DFT results

| Crystal | Case | Method | Remark | Result |
|---|---|---|---|---|
| the reaction CH2CF2* → CHCF2* + H* on Ir(100) | - | r2SCAN+rVV10//rev-vdW-DF2 | the same calculation in rev-vdW-DF2 missed its lab check | ETS − EIS, with the adsorbed reactant as initial state 0.35 eV; transition-state energy relative to the gas-phase reactant -1.59 eV |
| loss of one H atom from adsorbed CH3NHCH2CH2N(CH3)CH3 to the surface, forming CH3N(CH3)CH2CH2NCH3* and H*, on Al-terminated Ni2Al3(10-11) | - | RPBE//rev-vdW-DF2 | - | ETS − EIS, with the adsorbed reactant as initial state 0.76 eV; transition-state energy relative to the gas-phase reactant 0.26 eV |
| decomposition of surface-bound HCOOH to surface-bound COOH and H on Mo(321) with 3.0 coadsorbed (CH3)3CN per nm² | slab area 1.67 × 10⁻¹⁴ cm² per cell | RPBE//rev-vdW-DF2 | the layer rearranges into a lower form than its reference; the layer has a lower arrangement that the search missed; counts from the reactant's rearranged layer; the search may have missed a lower arrangement of the layer | ETS − EIS, with the adsorbed reactant as initial state 0.20 eV; reverse barrier referenced to the products adsorbed separately 1.05 eV |
| C2H6* → 2 CH3* on Al-terminated NiAl(100) | - | r2SCAN+rVV10//rev-vdW-DF2 | the same calculation in rev-vdW-DF2 missed its lab check | ETS − EIS, with the adsorbed reactant as initial state 2.03 eV; transition-state energy relative to the gas-phase reactant 1.85 eV |